First-principles data

Calculations on NbCoAl (100) [Pnma] (6.0 Å film) with DFT-PBEsol yield a workfunction of 4.47 eV.
Calculations on SrCaSeS3 [Aem2] with DFT (r2SCAN) yield an E_f of -1.57 eV atom⁻¹.
With DFT (LDA), we obtain for CuTiGe (010) [Pnma] (3.8 Å film) a density of states within about 0.2 eV of the Fermi energy of 0.960 states/eV per atom.
With DFT (r2SCAN), we obtain for a substitutional Cl impurity at the Se site (Cl_Se) in Cd2HgS2Se [Imm2] (1 in 5) a ΔE_sub of -0.02 eV.
With DFT-PBEsol, we obtain for Hf6RhSn2 [P-62m] a density of states within about 0.4 eV of the Fermi energy of 0.817 states/eV per atom.
Calculations on a substitutional Pd impurity at the Sc site (Pd_Sc) in wolframite-type ScTaO4 (1 in 4) with DFT-PBEsol yield a calculated maximum gap around the Fermi energy of 1.458 eV and a calculated occupied-unoccupied gap of 0.000 eV.
Calculations on a neutral Mg-site vacancy (V_Mg) (site 3 of 3) in Mg5Au4Ge [P4/mmm] (40-atom cell) with DFT (r2SCAN) yield a maximum displacement of a host atom from its unrelaxed position of 0.282 Å.
Calculations on Sc2MoO6 [P42/mnm] with MACE-MPA-0 (machine-learned potential) yield a V/N of 12.1 Å3/atom.
With DFT (r2SCAN), we obtain for ScTi2Co3 (110) [P4/mmm] (8.4 Å film) (remark: doubtful) a magnetic moment of 0.17 μB/atom.
With DSH, we obtain for a substitutional Nb impurity at the vanadium site (Nb_V) in CsVN2 [Fd-3m] (1 in 8) a calculated maximum gap around the Fermi energy of 1.428 eV and a calculated occupied-unoccupied gap of 1.428 eV.
Calculations on a substitutional Si impurity at the Bi site (Si_Bi) in Mg2BiPO6 [Cmcm] (1 in 4) with DFT (r2SCAN) yield a total spin moment per cell of 1 μB and a highest spin moment of any atom of 0.182 μB.
Calculations on a substitutional Ca impurity at the In site (Ca_In) in InGaZnO4 [R3m] (1 in 4) with DFT (r2SCAN) yield a total spin moment per cell of 1 μB and a highest spin moment of any atom of 0.076 μB.